First-principles data

With r²SCAN, we obtain for a free-standing [0001] NW (diameter 0.97 nm) of Pt2Al3 in P-3m1, no. 164 (wire stoichiometry Al14Pt10, 24-atom 1D unit cell, axial current, 300 K, resolved by projection on spheres around the atoms) a ballistic conductance projected onto the under-coordinated atoms, normalised to the total of 81.0 %.
Calculations on a self-supporting film (orientation (111), thickness 1.77 nm) of CoSi (cobalt monosilicide) in P2_13, no. 198 (28 at. layers, dissimilar faces, top Co-term. and cut 0.71 Å above next Si layer, T = 300 K, I ∥ [10-1], atomic-sphere-projected) with r²SCAN (remark: magnetic here, unlike the bulk, perhaps spuriously; functionals differ widely on its moments) yield a G_layer/G_total (ballistic, layer 7 from the top, Co) of 8.4 %, a G_layer/G_total (ballistic, layer 8 from the top, Si) of 0.1 %, a G_layer/G_total (ballistic, layer 9 from the top, Co) of 1.9 %, a G_layer/G_total (ballistic, layer 10 from the top, Si) of 0.4 %, a G_layer/G_total (ballistic, layer 11 from the top, Co) of 5.9 % and a G_layer/G_total (ballistic, layer 12 from the top, Si) of 0.1 %.
Calculations on a self-supporting film (orientation (010), thickness 3.22 nm) of ZrSi2 (zirconium disilicide) in Cmcm, no. 63 (21-atomic-layer slab, Si-terminated on both sides, unrelaxed spacing of 2.14 Å to the subsurface Zr layer, T = 300 K, transport along [001], projected onto atomic spheres) with r²SCAN yield a G_layer/G_total (ballistic, layer 7 from the top, Zr) of 6.0 %, a G_layer/G_total (ballistic, layer 8 from the top, Si) of 1.1 %, a G_layer/G_total (ballistic, layer 9 from the top, Si) of 1.1 %, a G_layer/G_total (ballistic, layer 10 from the top, Zr) of 6.3 %, a G_layer/G_total (ballistic, layer 11 from the top, Si) of 2.6 % and a G_layer/G_total (ballistic, layer 12 from the top, Zr) of 6.3 %.
Calculations on a self-supporting film (orientation (10-11), thickness 0.43 nm) of TaSi2 (tantalum disilicide) in P6_222, no. 180 (11 atomic planes thick, silicon outermost on each side, initially 0.67 Å from the silicon plane beneath, conduction along [1-210] at 300 K, decomposed by atomic-sphere weights) with r²SCAN (remark: magnetic here, unlike the bulk, perhaps spuriously; functionals differ widely on its moments; very sensitive to the Fermi level) yield a G_layer/G_total (ballistic, layer 7 from the top, Ta) of 23.1 %, a G_layer/G_total (ballistic, layer 8 from the top, Si) of 3.2 %, a G_layer/G_total (ballistic, layer 9 from the top, Si) of 3.6 %, a G_layer/G_total (ballistic, layer 10 from the top, Si) of 5.2 % and a G_layer/G_total (ballistic, layer 11 from the top, Si) of 3.5 %.
With r²SCAN, we obtain for a self-supporting film (orientation (10-11), thickness 1.9 nm) of Re (rhenium) in P6_3/mmc, no. 194 (18 atomic layers thick, Re termination on both sides, each cut 0.35 Å above the adjacent plane, at 300 K, current ∥ [1-210], atomic-sphere projection) a proportion of the total ballistic conductance G_bal in atomic plane 1, counting from the top of 8.3 %, a proportion of the total ballistic conductance G_bal in atomic plane 2, counting from the top of 9.8 %, a proportion of the total ballistic conductance G_bal in atomic plane 3, counting from the top of 4.3 %, a proportion of the total ballistic conductance G_bal in atomic plane 4, counting from the top of 4.3 %, a proportion of the total ballistic conductance G_bal in atomic plane 5, counting from the top of 4.3 % and a proportion of the total ballistic conductance G_bal in atomic plane 6, counting from the top of 5.0 %.
With r²SCAN, we obtain for a self-supporting film (orientation (0001), thickness 0.71 nm) of WC (tungsten monocarbide) in P-6m2, no. 187 (thickness 5 atomic layers, two W-terminated surfaces, plus an ordered top-side N adlayer, areal density 6.8 at./nm², T = 300 K, I ∥ [11-20], resolved by atomic-sphere weights) a fraction of the ballistic conductance carried by the adsorbed N atoms of 6.4 %, a G_layer/G_total (ballistic, layer 1 from the top, W) of 38.0 %, a G_layer/G_total (ballistic, layer 2 from the top, C) of 3.1 %, a G_layer/G_total (ballistic, layer 3 from the top, W) of 14.9 %, a G_layer/G_total (ballistic, layer 4 from the top, C) of 3.8 % and a G_layer/G_total (ballistic, layer 5 from the top, W) of 33.8 %.
With r²SCAN, we obtain for a self-supporting film (orientation (110), thickness 1.3 nm) of Al3Sc (scandium trialuminide) in Pm-3m, no. 221 (thickness 9 atomic layers, two Al-terminated surfaces, plus an ordered top-side N adlayer, areal density 4.2 at./nm², T = 300 K, I ∥ [001], resolved by atomic-sphere weights) a relative contribution of atomic layer 6 from the top (aluminum and scandium) to the ballistic conductance of 18.3 %, a G_layer/G_total (ballistic, layer 7 from the top, Al) of 5.0 %, a relative contribution of atomic layer 8 from the top (aluminum and scandium) to the ballistic conductance of 21.4 % and a G_layer/G_total (ballistic, layer 9 from the top, Al) of 7.4 %.